Calculated properties

Ta3Nb2C2N3 [P3m1], Ru substituting for Ta (site 1 of 3), 1 in 12
functional: LDA
density of states within about 0.4 eV of the Fermi level: 0.346 states/eV per atom

MgHf2In3 [P4/mmm], Hg substituting for In (next to 4 Hf, 4 In and 4 Mg), 16.7% Hg
functional: LAK
density of states within about 0.4 eV of the Fermi level: 0.458 states/eV per atom

W3NbS4Se4 [P-6m2, #187], neutral point defect V(Se) (site 1 of 2), 36-atom cell
functional: r2SCAN+rVV10
density of states within about 0.4 eV of the Fermi level: 0.245 states/eV per atom

W3TaSe8 [Imm2, #44], neutral point defect Ta(W) (site 2 of 2), 24-atom cell
functional: rVV10
density of states within about 0.4 eV of the Fermi level: 0.366 states/eV per atom

CoRuSr2O6 [C2/m, #12], neutral point defect V(Co), 40-atom cell
functional: r2SCAN+rVV10
density of states within about 0.4 eV of the Fermi level: 0.407 states/eV per atom
spin polarisation near the Fermi level: 37.97 %
net spin moment of the cell: 20.16 μB
largest spin moment on one atom: 2.990 μB

CeAl2Ge2 [P-3m1], neutral Ce vacancy, 30-atom cell
functional: HSE06
remark: doubtful: the cells may be in different spin or electronic states, so their differences needn't come from the stated change
density of states within about 0.4 eV of the Fermi level: 0.387 states/eV per atom
spin polarisation near the Fermi level: 53.97 %
net spin moment of the cell: 6.37 μB
largest spin moment on one atom: 1.055 μB

WPd9Zn2 [P4/mmm]
functional: PBEsol
density of states within about 0.4 eV of the Fermi level: 0.696 states/eV per atom
shear modulus (Hill average): 74.16 GPa
Young's modulus (Hill average): 197.8 GPa
elastic constant C11: 264.4 GPa
elastic constant C12: 174.3 GPa
elastic constant C13: 164.8 GPa

Sn2Ni2ScLa [C2/m, #12], neutral point defect C(i), 24-atom cell
functional: HSE06
density of states within about 0.4 eV of the Fermi level: 0.373 states/eV per atom

V3HfTa4C6 [P1, #1]
functional: r2SCAN
density of states within about 0.4 eV of the Fermi level: 0.438 states/eV per atom
energy of mixing from Ta2V2C3 and Ta2Hf2C3 in the C2/m structure: 39.94 meV/atom

Ag9Al2Sn [P4/mmm], neutral Ag vacancy (site 2 of 4), 24-atom cell
functional: WC
density of states within about 0.4 eV of the Fermi level: 0.318 states/eV per atom

BiInMg14 [P4/mmm, #123]
functional: MGGAC
density of states within about 0.4 eV of the Fermi level: 0.375 states/eV per atom

AlIr2TaSr [I-4m2, #119], neutral point defect Al(Ir), 25-atom cell
functional: MS-B86bl
density of states within about 0.4 eV of the Fermi level: 0.701 states/eV per atom

ZnNiPtTi [I-4m2, #119], point defect Hf(Ti), 1 in 8
functional: PBEsol
density of states within about 0.4 eV of the Fermi level: 0.645 states/eV per atom

CaPdPtGe2 [I-4m2], Ni substituting for Pd, 1 in 5
functional: r2SCAN+rVV10
density of states within about 0.4 eV of the Fermi level: 0.482 states/eV per atom

Ir2PdSi2 [P4/mbm], neutral Ir vacancy, 40-atom cell
functional: HSE12
density of states within about 0.4 eV of the Fermi level: 0.240 states/eV per atom

AlZn7Ca2 [P-4m2, #115]
functional: r2SCAN
density of states within about 0.4 eV of the Fermi level: 0.452 states/eV per atom

In2Mg7 [P-31m, #162], neutral point defect O(i), 27-atom cell
functional: r2SCAN
density of states within about 0.4 eV of the Fermi level: 0.362 states/eV per atom

Ti3AlB4 [Pmmm], In substituting for Al, 1 in 4
functional: optB88-vdW
density of states within about 0.4 eV of the Fermi level: 0.463 states/eV per atom

Ti2NbSr3O9 [P-3m1, #164]
functional: PBEsol
density of states within about 0.4 eV of the Fermi level: 0.185 states/eV per atom

V5P3 [P6_3/mcm, #193], neutral point defect P(V) (8-fold site), 32-atom cell
functional: LDA
density of states within about 0.4 eV of the Fermi level: 0.882 states/eV per atom

CrScO4 [I4_1/amd, #141], point defect Mn(Cr), 1 in 6
functional: r2SCAN
density of states within about 0.4 eV of the Fermi level: 0.275 states/eV per atom
largest spin moment on one atom: 1.571 μB

Zr3N2 [R-3c, #167], neutral point defect V(Zr), 30-atom cell
functional: r2SCAN
density of states within about 0.4 eV of the Fermi level: 0.498 states/eV per atom

Ni3Ti-type Pd3Ti
functional: rMS-RPBEl
density of states within about 0.4 eV of the Fermi level: 0.384 states/eV per atom

MoZrN2 [R-3, #148], point defect Nb(Zr) (site 2 of 2), 1 in 12
functional: HSE12s
density of states within about 0.4 eV of the Fermi level: 0.238 states/eV per atom

alpha′-InAg3 [Pm-3m, #221], point defect Ni(Ag), 1 in 24
functional: r2SCAN+rVV10
remark: doubtful
density of states within about 0.4 eV of the Fermi level: 0.325 states/eV per atom

Zn2Ni4Ti5Hf [I4/mmm, #139]
functional: GAM
density of states within about 0.4 eV of the Fermi level: 1.162 states/eV per atom

PrCrO4 [I41/amd]
functional: r2SCAN
remark: doubtful: the run may have ended in a false, metastable or unconverged electronic or spin state
density of states within about 0.4 eV of the Fermi level: 1.123 states/eV per atom

SnY4SbSe2 [P2/m, #10]
functional: vdW-DF2
density of states within about 0.4 eV of the Fermi level: 0.333 states/eV per atom

CuPdSrAsSb [Cmme, #67], point defect Ge(As), 1 in 6
functional: PBEsol
density of states within about 0.4 eV of the Fermi level: 0.407 states/eV per atom

Fe4NiGa2 [R-3m]
functional: BLYP
density of states within about 0.4 eV of the Fermi level: 0.584 states/eV per atom
spin polarisation near the Fermi level: -10.74 %
largest spin moment on one atom: 2.345 μB

Zn3Pt4Mn [Pmmm, #47]
functional: r2SCAN+rVV10
density of states within about 0.4 eV of the Fermi level: 0.230 states/eV per atom
spin polarisation near the Fermi level: -5.97 %
largest spin moment on one atom: 4.154 μB

Mn2Fe5Ni3 [P2/m], neutral Ni-on-Mn antisite, 40-atom cell
functional: r2SCAN
density of states within about 0.4 eV of the Fermi level: 0.650 states/eV per atom
spin polarisation near the Fermi level: -54.56 %
net spin moment of the cell: 91.4 μB
largest spin moment on one atom: 3.551 μB